First-principles data

Formula, Symmetry, Functional, Remark, Enthalpy of formation [eV atom⁻¹]
Ir4PdPtNi2Si8, #8, LAK, doubtful: it includes the strain energy of another functional's geometry, -0.57